First-principles data

Crystal, Symmetry, Case, Theory, Remark, Result, experimental value
cubic IrPSe, P2_13, -, r2SCAN meta-GGA, -, mean atomic volume 16.5 Å³/atom, -
sillimanite (Al2SiO5), -, -, r²SCAN shifted to the HSE06 gap, -, long-wavelength limit of the optical refractive index n∞ 1.62; high-frequency dielectric constant 2.63; refractive index at 589 nm 1.63; long-wavelength birefringence 0.017; Δn at 589 nm 0.017; Abbe number Vd 85, "refractive index 1.66 (sillimanite, at 589 nm, single average value), size of the birefringence 0.021 (sillimanite, single crystal, at 589 nm, maximum birefringence)"
monoclinic In8Te12S3, C2/c, -, r²SCAN+rVV10 shifted to the HSE06 gap, -, refractive index n at 19° from [100] (λ = 589 nm) 2.67; principal index of refraction at λ = 589 nm with vibration direction 20° from c 3.38; nb(589 nm) 4.73, -
tetragonal Mg2NaCsSb2, P4mm, Mössbauer hyperfine parameters of 121Sb, r²SCAN+rVV10, -, average isomer shift relative to InSb 0.99 mm/s, -
monoclinic WNaBr6, C2/c, -, r²SCAN+U+rVV10, -, NN W–Br separation 2.46 angstrom; NN Na–Br separation 3.11 angstrom, -
triclinic CrSi4O10, P-1, -, r²SCAN+U, -, mean atomic volume 15.3 Å³/atom, -
Li2Mg2MnFe(PO4)4, P1, -, r²SCAN+U, -, 2p orbital population per O atom (occupied states) 5.1; normalized first moment of the occupied O 2p projected density of states about the VBM -3.10 eV, -
orthorhombic SnNiMg4, Immm, -, r2SCAN meta-GGA, -, ΔEf -0.15 eV per atom, -
monoclinic C11H13BrO3, C2, -, r²SCAN+rVV10 shifted to the HSE06 gap, -, long-wavelength limit of the optical refractive index n∞ 1.70; high-frequency dielectric constant 2.87; refractive index at 589 nm 1.73; long-wavelength birefringence 0.247; Δn at 589 nm 0.277; Abbe number Vd 30, -
C15H15N3O5Zn, P-1, -, r²SCAN+rVV10, -, energy spacing of the two uppermost valence bands 0.00 eV, -
MgZnMn2O6, R3, -, r²SCAN+U, -, basal-plane hole effective mass 3.9 mₑ; c-axis hole effective mass 4.0 mₑ, -
rhombohedral TlSeO4, R-3, -, r2SCAN meta-GGA, -, average QTAIM charge of Tl 1.35 e; average QTAIM charge of Se 2.95 e; average QTAIM charge of O -1.07 e, -
monoclinic C6H15NO4, C2, -, r²SCAN+rVV10, elastically unstable, C46 -3.0 GPa, -
monoclinic Zn2PtY2, C2/m, -, r2SCAN meta-GGA, -, bare plasma frequency ωpl 3.62 eV; Fermi velocity vF (rms) 3.82 ×10⁵ m/s; figure of merit ρ0λ 15.8 ×10⁻¹⁶ Ω m²; minimum unscreened plasma frequency 2.63 eV; ħω_p (max) 4.67 eV; resistivity × MFP along the best axis 10.4 ×10⁻¹⁶ Ω m², -
rhombohedral SrTeCl6, R-3, -, r²SCAN+rVV10, -, convex hull distance ΔE_hull 67 meV/atom; cohesive energy 3.07 eV per atom; crystallographic density Dx 3.10 g/cm^3; E_form (SOC) -1.527 eV per atom, -
MgRh3B, P63/mmc, -, r2SCAN meta-GGA, -, absorption cross section per unit volume of a small sphere in water from 400 to 700 nm 15 μm²/μm³; absorption cross section per unit volume of a small sphere in water from 700 to 1350 nm 4.8 μm²/μm³, -